First-principles data

crystal  system  method  remark  angle between the chain axis and the surface normal [deg]
(0001) face of α-quartz (SiO$_{2}$) carrying 9.7 geminal silanol groups per square nanometre  ordered monolayer of the silanetriol C11H27NO3Si (O-H* + R-Si(OH)3 → O-Si(OH)2R* + H2O, R = 11-aminoundecyl), 4.87 molecules per nm², 1 per cell  rev-vdW-DF2  this kind of calculation missed its lab check; such tilts were far too large; the silanes aren't cross-linked; includes a rearrangement of the surface  37
bare NiAl(110)  ordered monolayer of the phosphonic acid C12H27O3P (R-PO(OH)2 → RPO3H* + ½ H2, R = dodecyl), 4.33 molecules per nm², 1 per cell  rev-vdW-DF2  this kind of calculation missed its lab check; such tilts were far too large  38
uncoated TiN(100) substrate  ordered monolayer of the thiol C11H25NS (R-SH → RS* + ½ H2, R = 11-aminoundecyl), 3.74 molecules per nm², 1 per cell  rev-vdW-DF2  this kind of calculation missed its lab check; such tilts were far too large  54
clean Pt(111)  ordered monolayer of the carboxylic acid C19H38O2 (R-COOH → RCOO* + ½ H2, R = octadecyl), 5 molecules per nm², 1 per cell  rev-vdW-DF2  this kind of calculation missed its lab check; such tilts were far too large  33
clean Au(111)  ordered monolayer of the sulfonic acid C8H18O3S (R-SO3H → RSO3* + ½ H2, R = octyl), 3.43 molecules per nm², 1 per cell  rev-vdW-DF2  this kind of calculation missed its lab check; such tilts were far too large; without the herringbone reconstruction  50
uncoated wurtzite-phase ZnO (10-10)  ordered monolayer of the thiol C11H24S (R-SH → RS* + H*, R = undecyl, H* on a surface anion), 2.98 molecules per nm², 1 per cell  rev-vdW-DF2  this kind of calculation missed its lab check; such tilts were far too large  59
clean Al(111)  ordered monolayer of the phosphonic acid C18H39O3P (R-PO(OH)2 → RPO3* + H2, R = octadecyl), 3.63 molecules per nm², 1 per cell  rev-vdW-DF2  this kind of calculation missed its lab check; such tilts were far too large  49